DFT results

[PBEsol] Ti4O5 (I4/m), W substituting for Ti, 1 in 16: density of electronic states g(E) within roughly 0.4 eV on either side of the Fermi level = 0.442 states/eV per atom